DFT results

[PW91] INa3S [Pm-3m], initial space group: Pm-3m: formation enthalpy = -1.19 eV/atom